r2SCAN+rVV10 gives a (010) slab of Ir2Sn3 (C2/c, no. 15) (12.0 Å thick) (remark: doubtful: it includes the strain energy of another functional's geometry) a surface energy γ of 1.33 J/m².
r2SCAN+D3(BJ) predicts that the (101) surface of BaMg3La2 (P4/mmm) (11.4 Å film) (remark: doubtful: it includes the strain energy of another functional's geometry) has a surface energy γ of 0.89 J/m².
PBEsol gives the (110) surface of Ag3Br2Cl2 (P-1) (9.2 Å film) a surface energy γ of 0.18 J/m².
HISS predicts that a (11-20) slab of CdGa2HfO6 (P-3m1, no. 164) (3.4 Å thick) (remark: doubtful: it includes the strain energy of another functional's geometry) has a surface energy γ of 0.58 J/m².
HISS predicts that a (110) slab of fluorite NpO2 (5.6 Å thick) (remark: doubtful: it includes the strain energy of another functional's geometry) has a surface energy γ of 1.50 J/m².
MACE-MPA-0 (machine-learned potential) gives the (001) surface of Hf2NiC (Cmcm) (5.1 Å film) a surface energy γ of 2.29 J/m².
PET-OMAD-S (machine-learned potential) predicts that a (100) slab of Pt5Al (C2/m, no. 12) (17.2 Å thick) has a surface energy γ of 1.73 J/m².
PET-MAD-S 1.6 (machine-learned potential) predicts that the (11-20) surface of Ti2InN (R3m) (9.1 Å film) has a surface energy γ of 1.99 J/m².
r2SCAN+D3(BJ)-ATM gives a (100) slab of Hg3ZnTe4 (I-42m, no. 121) (9.6 Å thick) (remark: doubtful: it includes the strain energy of another functional's geometry) a surface energy γ of 0.49 J/m².
r2SCAN+rVV10 gives a (11-20) slab of RbLiRhF6 (P312, no. 149) (5.3 Å thick) a surface energy γ of 0.80 J/m².
PBEsol predicts that a (100) slab of GdScSi (I4/mmm, no. 139) (8.3 Å thick) has a surface energy γ of 1.38 J/m².
PET-MAD-S 1.6 (machine-learned potential) predicts that a (100) slab of WMoC (Pca21, no. 29) (12.1 Å thick) has a surface energy γ of 3.31 J/m².
PBEsol gives a (010) slab of SrAuP (Cmc21, no. 36) (11.5 Å thick) a surface energy γ of 0.79 J/m².
LDA gives the (110) surface of CdCN2 (I-42d) (10.3 Å film) (remark: doubtful: it includes the strain energy of another functional's geometry) a surface energy γ of 0.34 J/m².
HSE06 predicts that the (100) surface of CaPtCuGa2 (I-4m2) (4.1 Å film) (remark: doubtful: it includes the strain energy of another functional's geometry) has a surface energy γ of 0.91 J/m².
TM gives a (110) slab of SrCO3 (Ama2, no. 40) (5.4 Å thick) (remark: doubtful: it includes the strain energy of another functional's geometry) a surface energy γ of 0.52 J/m².
SevenNet-0 (machine-learned potential) predicts that a (110) slab of VIr3In2 (P4/mmm, no. 123) (6.2 Å thick) has a surface energy γ of 1.30 J/m².
EAM (force field) gives a (110) slab of tetrataenite (FeNi) (3.5 Å thick) a surface energy γ of 1.72 J/m².
PBEsol gives a (110) slab of CrIrGa2 (Fm-3m, no. 225) (6.4 Å thick) a surface energy γ of 1.44 J/m².
PBEsol predicts that the (0001) surface of UPt3 (P63/mmc) (7.4 Å film) has a surface energy γ of 1.50 J/m².
r2SCAN gives a (001) slab of scheelite-type UGeO4 (5.5 Å thick) (remark: doubtful: the cell isn't fully relaxed) a surface energy γ of 0.94 J/m².
SevenNet-l3i5 (machine-learned potential) gives the (11-20) surface of ZrNiSi (P63mc) (4.0 Å film) (remark: doubtful) a surface energy γ of 1.91 J/m².
PBEsol+SOC gives a (10-10) slab of WNi2 (P6/mmm, no. 191) (10.5 Å thick) a surface energy γ of 3.00 J/m².
PBEsol predicts that a (010) slab of YZrSe3 (P21/m, no. 11) (5.7 Å thick) has a surface energy γ of 0.87 J/m².